First-principles data

*RhHCl2 → *RhCl2 + *H on the Al/Rh-terminated RhAl(110) facet was studied in RPBE//rev-vdW-DF2 (remark: this method puts whole depositions too far uphill), where its reaction energy with each species adsorbed separately equals -0.39 eV.
Within optB88-vdW//rev-vdW-DF2, cyclo[C(O)CCHCHCH]* → CHCHCHCCO* on Cu(111) (remark: not checked against measurements) is found to have a reaction energy with each species adsorbed separately of 0.59 eV.
Within r²SCAN+rVV10, the reaction O-H* + HfCl4 → O-HfCl3* + HCl at a full inhibitor layer of butylamine (bound by BuNH2 + OH* → C4H10N* + H2O; 4.2 per nm²), less one molecule per cell, on amorphous HfO2 with 6.7 OH/nm² (1.19 nm² supercell) (remark: not checked against measurements; one patch of a glass that a learned potential made) is found to have a final-state energy with products adsorbed, relative to reactants at infinite separation of -0.99 eV.
The etch step *AlCl + *Cl → AlCl2(g) (the Al is an adatom, and takes Cl from the terrace) on NiAl(110) with 1.1 Cl per nm² on its terrace (0.92 nm² cell) was studied in RPBE//r²SCAN+rVV10 (remark: not checked against measurements; the open-shell product is less sure), where its reaction energy including product desorption equals 1.70 eV and its desorption energy of the product molecule equals 2.25 eV.
the surface reaction Hf(NH)Br_ads → Hf(NH)_ads + Br_ads on HfN(100), Hf/N termination was studied in optB88-vdW//rev-vdW-DF2 (remark: this method puts whole depositions too far uphill; the program warned about an electronic state), where its reaction energy with each species adsorbed separately equals 0.78 eV.
the loss of one Cl ligand (Al(Me-amd)Cl2* → Al(Me-amd)Cl* + Cl*) on the Al/Ir-terminated IrAl(110) slab (Me-amd: N,N'-dimethylacetamidinate) was studied in RPBE//rev-vdW-DF2 (remark: this method puts whole depositions too far uphill), where its reaction energy with each species adsorbed separately equals 0.10 eV.
Within ωB97M-V//r²SCAN+rVV10, the reaction Be (adatom) + Ga (top layer) → Be (top layer) + Ga (adatom) (an adatom's exchange into the top layer) on bare GaN(10-10) (1.32 nm² surface cell) (remark: not checked against measurements) is found to have an energy change of the reaction of -2.09 eV.
The reaction Al-N + HF → Al-F + H-N of one molecule with one Al-N bond in AlN in non-crystalline form (at one representative 1.99 Å Al–N bond, attacked Al coordinated by 4 N, leaving N by 4 Al at 102°, 103° and 126° to that bond) was studied in rev-vdW-DF2 on r²SCAN+rVV10 geometries (remark: the same calculation in r2SCAN+rVV10 missed its lab check on reaction energies; a learned potential made the glass; other bonds change too; the search is unsure in glasses with a metal; the molecule falls apart with no barrier), where its energy of the product minus that of the free molecule plus the empty glass equals -0.21 eV.
Within r²SCAN+rVV10, the reaction O-SiMe2(NMe2)* + O3 → O-SiMe(NMe2)(CH2-OOOH)* (oxidant's insertion; following O-H* + SiMe2(NMe2)2 → O-SiMe2(NMe2)* + HNMe2; the grafted Si is bonded to one O of the surface) on SiO2(101) surface (α-cristobalite) bearing 4.9 OH/nm² as single silanols (1.63 nm² surface cell) (remark: not checked against measurements) is found to have a reaction energy relative to the separated reactants of -1.72 eV and a reaction energy ΔE, separated reactants → product, at the most favorable site found of -2.06 eV.
SiHI(ads) → SiI(ads) + H(ads) on NiSi(010) (Ni/Si termination, b < a < c) was studied in RPBE//rev-vdW-DF2 (remark: not checked against measurements), where its reaction energy with each species adsorbed separately equals -0.45 eV.
The reaction Mo(NtBu)2(NMe2)2 → Mo(NtBu)2(NMe2)* + NMe2* (Mo(NtBu)2(NMe2)2 = bis(tert-butylimido)bis(dimethylamido)molybdenum) at a full inhibitor layer of ethanol (bound by EtOH → C2H5O* + ½ H2; 5.9 per nm²), less one molecule per cell, on bare Mo(110) (1.54 nm² cell) was studied in r²SCAN+rVV10 (remark: not checked against measurements; a product has no bond to the surface, and might desorb; the inhibitors move aside, over an unknown barrier; the reference layer relaxed to a lower form), where its final-state energy with products adsorbed, relative to reactants at infinite separation equals 0.06 eV.
the surface reaction Ir(CH2CHCH2)(CH2CHCH)_ads → Ir(CH2CHCH2)_ads + CH2CHCH_ads over Ir(111) was studied in optB88-vdW//rev-vdW-DF2 (remark: this method puts whole depositions too far uphill), where its reaction energy with each species adsorbed separately equals 0.12 eV.